* MgRh3In2 in P4/mmm, (110) surface, 9.0 Å film: r2SCAN surface energy 1.54 J/m²
* SrAuGa2Sn (100) in #44, 8.7 Å thin film: r2SCAN surface energy 0.74 J/m²
* SrCa2Te3 in Immm, (001) surface, 13.6 Å film: r²SCAN+D3(BJ) surface energy 0.84 J/m²
* Ru2ZnAl3 (110) in #123, 8.8 Å thin film: r²SCAN-L (remark: doubtful: it includes the strain energy of another functional's geometry) surface energy 1.55 J/m²
* Nb3As2P (010) in #44, 5.1 Å thin film: GAM (remark: doubtful: it includes the strain energy of another functional's geometry) surface energy 2.42 J/m²
* TiCuAl (11-20) in #187, 4.2 Å thin film: LDA (remark: doubtful: it includes the strain energy of another functional's geometry) surface energy 1.99 J/m²
* Ta4Mo in I4/m, (100) surface, 18.2 Å film: PBEsol surface energy 3.09 J/m²
* WIr8 (001) in #139, 7.7 Å thin film: r2SCAN surface energy 3.42 J/m²
* BaVN3 (100) in #63, 8.5 Å thin film: r2SCAN (remark: doubtful: it includes the strain energy of another functional's geometry) surface energy 1.26 J/m²
* FeRh5Pt4 (110) in #123, 7.7 Å thin film: PET-OMat-S (machine-learned potential) (remark: not the ground state) surface energy 2.20 J/m²
* CaZn2Sb2 (10-11) in #164, 13.6 Å thin film: PET-MAD-S 1.6 (machine-learned potential) surface energy 0.41 J/m²
* LaYGa2 (110) in #123, 20.5 Å thin film: optPBE-vdW (remark: doubtful: it includes the strain energy of another functional's geometry) surface energy 1.01 J/m²
* Mg3RhAg2 (101) in #123, 9.1 Å thin film: rVV10 (remark: doubtful: it includes the strain energy of another functional's geometry) surface energy 1.32 J/m²
* AgCu8 (0001) in #148, 18.8 Å thin film: SOGGA (remark: doubtful: it includes the strain energy of another functional's geometry) surface energy 1.76 J/m²
* Pb2SnSSe2 (010) in #44, 12.0 Å thin film: vdW-DF (remark: doubtful: it includes the strain energy of another functional's geometry) surface energy 0.30 J/m²
* ScPdSi (001) in #62, 14.9 Å thin film: HSE06 (remark: doubtful: it includes the strain energy of another functional's geometry) surface energy 1.95 J/m²
* SrMgPt2Zn in I-4m2, (100) surface, 8.3 Å film: PBEsol surface energy 1.12 J/m²
* Y3Sc2 (11-20) in #166, 5.1 Å thin film: HSEsol (remark: doubtful: it includes the strain energy of another functional's geometry) surface energy 1.20 J/m²
* InAl2P3 (010) in #9, 17.8 Å thin film: r2SCAN surface energy 0.89 J/m²
* Zr3TaC2N2 (11-20) in #166, 8.0 Å thin film: HSE06 (remark: doubtful: it includes the strain energy of another functional's geometry) surface energy 3.20 J/m²
* MgNi2Cu3 (0001) in #166, 18.8 Å thin film: HSEsol (remark: doubtful: it includes the strain energy of another functional's geometry) surface energy 1.27 J/m²
* Fe4Ir (110) in #87, 13.7 Å thin film: PBEsol surface energy 3.03 J/m²
* ScAu5 (010) in #12, 8.1 Å thin film: PET-MAD-S 1.6 (machine-learned potential) surface energy 1.29 J/m²
* Ca4Mg5Sc (110) in #123, 5.4 Å thin film: LDA (remark: doubtful: it includes the strain energy of another functional's geometry) surface energy 0.81 J/m²